Simulation summary

According to Boltzmann equation in r2SCAN, Na2Nb2TeS3 (P3m1) (temperature: 300) has a mean κ_lat at room temperature obtained by solving the phonon Boltzmann equation with r2SCAN force constants of 8.83 W/m-K.
According to r2SCAN+rVV10, NH4SbS2 (C2/c) has a net magnetization of 0.0 μB per atom.
According to DFT (r2SCAN), Sc2Al (P6_3/mmc) has a solar-weighted absorptance of a planar surface of 47 %, a plasmonic figure of merit −ε′/ε″ at 633 nm of 0.14 and a 633 nm reflectivity of 50 %.
At the Boltzmann equation in PET-MAD, on a structure that the potential relaxed and DFT didn't level, LaLuS3 (Pnma) (temperature: 300) shows a proportion of lattice thermal conductivity due to interband phonon tunnelling at room temperature (Boltzmann transport, machine-learned interatomic potential) of 10 %, a relative weight of the four-phonon channel in the scattering of phonons that carry heat, from MLIP-based Boltzmann transport at room temperature of 9 % and a phonon mean free path at 50% cumulative lattice thermal conductivity at room temperature (BTE, machine-learning potential) of 29.7 nm.